First-principles data

zinc-blende GeC in F-43m; DFT (LDA); cell volume per atom 11.7 Å3/atom
cubic HfAuZnIn in F-43m; DFT-PBEsol; electronic density of states near the Fermi level (within about 0.2 eV) 0.301 states/eV per atom; arithmetic mean of the Voigt and Reuss shear moduli 25.74 GPa; VRH Young's modulus 72.18 GPa; C11 139.1 GPa; C12 114.4 GPa; C44 41.90 GPa